At the r2SCAN+rVV10 level, orthorhombic CsI14MnZr6 [Cmce, #64] shows an average QTAIM charge of Cs of 0.84 e, an average QTAIM charge of Mn of -2.12 e, an average QTAIM charge of Zr of 1.62 e and an average QTAIM charge of I of -0.60 e.